B2GP-PLYP-D3(BJ)//ωB97X-D3(BJ) predicts that the dissociative attachment of a free electron to CoOCl2 (gas phase, products CoOCl⁻ and Cl) (remark: not checked against measurements) has a thermodynamic threshold energy at 0 K of -1.73 eV. PBEsol ΔSCF on r2SCAN+rVV10 geometries predicts that an O atom (bonded to N, and to Ti of the surface) of intact adsorbed NO on bare C54-TiSi2(001) (coverage 0.64 per nm²) (remark: its lab check passed, but had no case like this; the thin slab distorts; the surface is metastable, as it has a lower form; at best metastable, as a reacted form is lower) has an O 1s binding energy (referenced to the Fermi level, calibrated to one measured line) of 531.06 eV.